Computed values

Compound, Space group, Case, Functional, Remark, Result
Y2IrGa6 intermetallic, "C2/m, no. 12", 193Ir Mössbauer spectroscopy, r²SCAN, -, quadrupolar splitting for Ir 1.25 mm/s; electric field gradient Vzz at Ir 8.13 ×10²¹ V/m²; quadrupole asymmetry parameter for iridium 0.01
Li2La2Si3 (lithium lanthanum silicide), "Cmcm, no. 63", hole-type charge carriers, r2SCAN+SOC, "The undoped crystal's own electrons and holes change the coefficient by 10 μV/K or more up to 10²⁰ per cm³ at 300 K, up to 10²¹ at 600 K and up to 10²¹ at 900 K, and the second set's often at heavier doping and lower temperature too. Those values, of which some even have their sign reversed, hang on the overlap, and on giving electrons and holes the same relaxation time. r2SCAN can close a real gap", S at carrier concentration 1e+19 cm⁻³ and T = 600 K -14 μV K⁻¹; S at carrier concentration 1e+20 cm⁻³ and T = 600 K -8 μV K⁻¹
Ti3CrPt12 intermetallic, "P4/mmm, no. 123", -, r2SCAN+SOC, -, Cr orbital moment for magnetization along the a axis 0.056 Bohr magnetons
Lu2SiO5, P21/c, "As on Si's site, in the growth that favours it most", r2SCAN with HSE06 band edges, -, ΔHf (EF = E_VBM + Eg/2) 0.68 eV
YFeC, P42/mmc, -, r²SCAN, -, energy above the convex hull 26 meV atom⁻¹; electronic density of states at the Fermi level N(EF) 0.42 per eV per atom; unrenormalised electronic heat capacity coefficient 2.97 mJ/(mol K²)
scheelite lutetium niobate, -, "Nb-site Mn (Mn_Nb), in the growth environment that most promotes this defect", r2SCAN with HSE06 band edges, further charges may be stable, formation energy at the VBM for charge state +2 -0.65 eV; formation energy at the VBM for charge state +1 0.15 eV; formation energy at the VBM for charge state 0 1.46 eV; formation energy at the VBM for charge state -1 4.21 eV; formation energy at the VBM for charge state -2 7.36 eV; formation energy at the VBM for charge state -3 10.76 eV
chalcopyrite magnesium germanium phosphide (001)/tetragonal InGaP2(001) [zincblende (100)], -, -, r2SCAN+rVV10, -, work of separation W_sep 2.30 J/m²
RbSmO2 (rubidium samarium oxide), "R-3m, no. 166", native O interstitial (O_i), r2SCAN with HSE06 band edges, -, classical hole capture barrier (q = -2) 0.53 eV
Pt2RhIn intermetallic, "I-4m2, no. 119", -, r²SCAN, -, electric field gradient Vzz at Rh 0.64 ×10²¹ V/m²
CuAuO2 (copper gold oxide), "P63/mmc, no. 194", -, r²SCAN, -, electric field gradient Vzz at Au -23.7 ×10²¹ V/m²; quadrupole asymmetry parameter for gold 0.00
Ba2Mg2Sb3, C2/m, -, HSE06+SOC, -, thermoelectric power of the undoped crystal along its least conducting principal axis at 300 K 14 μV K⁻¹
Ba2CaPd3O6 (barium calcium palladium oxide), "Fmmm, no. 69", "Pd-site Co (Co_Pd), Wyckoff position 8g (0.33, 0, 0)", r2SCAN with HSE06 band edges, further charges may be stable, classical barrier height Eb for radiationless electron capture at defect charge +1 0.14 eV
Pd4PtAu3 intermetallic, "I4/mmm, no. 139", -, r²SCAN, -, electric field gradient Vzz at Pt 5.99 ×10²¹ V/m²; quadrupole asymmetry parameter for platinum 0.00
SrIrSn5 intermetallic, "P4/mmm, no. 123", -, r²SCAN, -, electric field gradient Vzz at Ir 6.42 ×10²¹ V/m²; quadrupole asymmetry parameter for iridium 0.00
CaNi2P2 (calcium nickel phosphide), "I4/mmm, no. 139", -, r²SCAN, -, first (lowest) plasmon energy 16.59 eV; energy width ΔE of the hyperbolic window 0.00 eV
Fd-3m LiGa(100) on Pn-3m SiC2N4(100), -, -, r2SCAN+rVV10, this method failed a lab check: work of separation, ideal work of separation 0.71 J/m²
SrWON2, P1, "Nb on W's site, site 1a at 0.64 0.62 0.11, in equilibrium with the phases into which the crystal would decompose", r2SCAN with HSE06 band edges, -, ΔHf (EF = E_VBM + Eg/2) 0.99 eV
Ba2VN3 (barium vanadium nitride), "Cmce, no. 64", "native vanadium interstitial, in the growth environment that most promotes this defect", r2SCAN with HSE06 band edges, further charges may be stable, ΔHf (EF = E_VBM + Eg/2) 2.21 eV
Gd3AuO6 (gadolinium gold oxide), "P-1, no. 2", -, r²SCAN, -, electric field gradient Vzz at Au 13.3 ×10²¹ V/m²; quadrupole asymmetry parameter for gold 0.48; unsigned quadrupole coupling constant (QCC) of Au 176 MHz; highest zero-field quadrupole resonance frequency of the Au nuclei 91.3 MHz
Al(001) on Al2O3(100) (β-gallia structure), -, -, r2SCAN+rVV10, -, equilibrium interfacial distance d0 3.31 Å
YSnF7 (yttrium tin fluoride), "P21/c, no. 14", conduction electrons, r2SCAN+SOC, -, S at carrier concentration 1e+21 cm⁻³ and T = 600 K -40 μV K⁻¹
Ba4TiN4 (barium titanium nitride), "P-1, no. 2", "native Ba interstitial (Ba_i), in equilibrium with the host's decomposition products", r2SCAN with HSE06 band edges, further charges may be stable, formation energy at the VBM for charge state +2 0.85 eV; formation energy at the VBM for charge state +1 1.88 eV
BaSr2CaPd intermetallic, "P4/mmm, no. 123", -, r²SCAN, -, electric field gradient Vzz at Ba 0.69 ×10²¹ V/m²; quadrupole asymmetry parameter for barium 0.00; unsigned quadrupole coupling constant (QCC) of Ba 3.91 MHz; highest zero-field quadrupole resonance frequency of the Ba nuclei 1.96 MHz; quadrupole asymmetry parameter for strontium 0.09
3R-copper aluminum oxide, -, based on the r2SCAN crystal structure, G0W0@r2SCAN, -, computed VBM–CBM gap 3.41 eV
La3ONS2, C2/m, "Zr on La's site, site 4i at 0.39 0 0.05", r2SCAN with HSE06 band edges, further charges may be stable, (+1/0) donor level above the valence band 2.88 eV
CrZn5, Cmmm, -, r2SCAN+SOC, -, orbital moment of Cr for c-axis magnetisation -0.020 Bohr magnetons; m_orb(Cr) for M ∥ [−0.17 1 0] -0.020 Bohr magnetons
Rb2PdAuO4 (rubidium palladium gold oxide), "Amm2, no. 38", -, r2SCAN shifted to the HSE06 gap, -, index of refraction at 589 nm 1.27
Sr2Zn2O2TeS, "P3m1, no. 156", -, HSE06+SOC, -, "conductivity-to-relaxation-time ratio (undoped, a direction, 600 K) 1.8e-05 ×10¹⁸ per Ω m s; intrinsic electrical conductivity in the c direction divided by the relaxation time at 600 K 2.6e-06 ×10¹⁸ per Ω m s"
MgHf2O5 (magnesium hafnium oxide), "Cmcm, no. 63", "Hf-site Al (Al_Hf), in the growth environment that most promotes this defect", r2SCAN with HSE06 band edges, further charges may be stable, ΔHf (EF = E_VBM + Eg/2) 0.58 eV
Cu4Mo5O17 (copper molybdenum oxide), "P-1, no. 2", hole-type charge carriers, r2SCAN+SOC, "The undoped crystal's own electrons and holes change the coefficient by 10 μV/K or more up to 10¹⁸ per cm³ at 600 K and up to 10²⁰ at 900 K, and the second set's often at heavier doping and lower temperature too. Those values, of which some even have their sign reversed, hang on the gap, and on giving electrons and holes the same relaxation time. r2SCAN usually makes a gap too narrow. HSE06 gives these bands a gap of 1.65 eV; The holes are so heavy that they may hop rather than move in bands, which the calculation assumes", S at carrier concentration 1e+18 cm⁻³ and T = 900 K -194 μV K⁻¹
a-Nb2O5, -, Nb-site W (W_Nb), HSE, this method failed its lab check; a learned potential made the glass; the carrier often lies away from the defect, σ of ε(-1/-2) − E_VBM over sites 0.15 eV
Sc2Pt6B, R-3m, -, r²SCAN, -, electric field gradient Vzz at Pt -10.6 ×10²¹ V/m²; quadrupole asymmetry parameter for platinum 0.49